First-principles data

zinc-blende AlP was studied in LDA, where its mean electron mass equals 0.31 electron masses.
Al2AsP (space group R3m) was studied in GGA-PBEsol, where its mean electron mass equals 0.31 electron masses.
Ba3SeTe2 (space group P3m1, trigonal) (P3m1 atomic arrangement with 31% mixed pairs) was studied in GGA-PBEsol, where its mean electron mass equals 0.52 electron masses.
Nb2YLaO8 (space group P2, monoclinic) (+1.5% (100) biaxial strain) was studied in GGA-PBEsol, where its mean electron mass equals 1.86 electron masses.
Within revPBE, InNaClI (space group P4/mmm, tetragonal) is found to have a mean electron mass of 0.28 electron masses.
AlGaSc3N5 (space group Cm, monoclinic) was studied in GGA-PBEsol, where its mean electron mass equals 0.35 electron masses.
AlScO3 (space group R3c, rhombohedral) (+3% (0001) biaxial strain) was studied in GGA-PBE (remark: doubtful), where its mean electron mass equals 3.73 electron masses.
rock-salt LiCl ((110)-plane biaxial strain: +4.5%, cell clamped out of plane) was studied in r²SCAN, where its mean electron mass equals 0.47 electron masses.
Within GGA-PBE, Ta2O5 (space group Cmmm, orthorhombic) (-0.5% (100) biaxial strain) (remark: doubtful) is found to have a mean electron mass of 0.41 electron masses.
Within GGA-PBE, AlInO3 (space group R3m, rhombohedral) is found to have a mean electron mass of 0.26 electron masses.
M'-YTaO4 (space group P2/c) was studied in GGA-PBEsol, where its mean electron mass equals 1.67 electron masses.
Pt2SnS6 (space group P-31m, trigonal) was studied in PBE+D3(BJ), where its mean electron mass equals 0.74 electron masses.